Computed values

MACE-MPA-0 (machine-learned potential) gives tetragonal Sr2IBr3 (P-4m2) a heat of formation of -2.16 eV atom⁻¹. LDA gives tetragonal KBaSeCl (P4/mmm) a heat of formation of -2.05 eV atom⁻¹. HSE06 predicts that hexagonal BaIn2 (P6_3/mmc) has a heat of formation of -0.57 eV atom⁻¹. SCAN gives rhombohedral IrCo3GeSi3 (R3) (remark: doubtful: it includes the strain energy of another functional's geometry) a heat of formation of -0.47 eV atom⁻¹. rVV10 predicts that orthorhombic Ag2HgPbS2Te2 (Fmm2) has a heat of formation of -0.09 eV atom⁻¹. HSE06 predicts that Li2PbGeSeS3 (Cm) has a heat of formation of -0.88 eV atom⁻¹. PET-OMat-S (machine-learned potential) predicts that orthorhombic V4N (Cmmm) has a heat of formation of -0.56 eV atom⁻¹. optPBE-vdW gives rhombohedral In4As3Sb (R3m) a heat of formation of -0.17 eV atom⁻¹. r²SCAN+rVV10 gives tetragonal HfPt2Si2 (I4/mmm) a heat of formation of -0.76 eV atom⁻¹. r²SCAN-L gives orthorhombic LiAgS (Cmme) a heat of formation of -0.82 eV atom⁻¹. r2SCAN predicts that orthorhombic Cu2CdGeS2Te2 (Fmm2) has a heat of formation of -0.33 eV atom⁻¹. PET-MAD-S 1.6 (machine-learned potential) predicts that orthorhombic Cd4SSeTe2 (Pmm2) has a heat of formation of -0.53 eV atom⁻¹. RPA@r²SCAN predicts that orthorhombic LiGaF4 (Cmmm) has a heat of formation of -2.94 eV atom⁻¹. PET-OMAD-S (machine-learned potential) gives Sr2ZnPbTe4 (P2/m) a heat of formation of -0.90 eV atom⁻¹. LDA gives Cu2AuIn2 (P3m1) a heat of formation of -0.04 eV atom⁻¹. PBEsol predicts that monoclinic In2Al3As4Sb (Cm) has a heat of formation of -0.28 eV atom⁻¹. r2SCAN gives SiSbSe3 (R-3) (remark: doubtful: it includes the strain energy of another functional's geometry) a heat of formation of -0.38 eV atom⁻¹. r2SCAN predicts that tetragonal Y4Co2Pt2BC (I4/mmm) has a heat of formation of -0.62 eV atom⁻¹. HSE06 gives tetragonal WPtRh (P4/nmm) a heat of formation of -0.10 eV atom⁻¹. SevenNet-l3i5 (machine-learned potential) gives orthorhombic Ir2AgZn4 (Cmmm) a heat of formation of -0.20 eV atom⁻¹. MACE-MPA-0 (machine-learned potential) predicts that Cd2Y (Fd-3m) has a heat of formation of -0.29 eV atom⁻¹. r²SCAN+rVV10 gives tetragonal FeCu2Sn4 (I4/mmm) a heat of formation of 0.32 eV atom⁻¹. HSE06 gives cubic MgHfRuAu (F-43m) a heat of formation of -0.46 eV atom⁻¹. TPSS gives tetragonal Cs2CdH4 (I4/mmm) a heat of formation of -0.09 eV atom⁻¹. PBEsol predicts that orthorhombic Zn3TaVO8 (Cmc2_1) has a heat of formation of -2.05 eV atom⁻¹. optB88-vdW gives Sc4N3 (Pm-3m) a heat of formation of -1.83 eV atom⁻¹. WC predicts that rhombohedral Sr2Cu3Sn (R-3m) (remark: doubtful: it includes the strain energy of another functional's geometry) has a heat of formation of -0.13 eV atom⁻¹. LDA gives Hf2Ir (I4/mmm) a heat of formation of -0.71 eV atom⁻¹. PET-OMAD-S (machine-learned potential) gives HgIn2PbCl4 (C2/m) a heat of formation of -0.81 eV atom⁻¹. SevenNet-l3i5 (machine-learned potential) predicts that orthorhombic Pb4SiGe3 (Pmm2) (remark: doubtful: it relaxed to a cell whose proportions differ from the given one's by over 8%) has a heat of formation of 0.17 eV atom⁻¹. PBEsol gives Hf2VCN2 (Cm) a heat of formation of -0.97 eV atom⁻¹. PET-OMat-S (machine-learned potential) gives orthorhombic MgScInSi (Pmmm) a heat of formation of -0.29 eV atom⁻¹.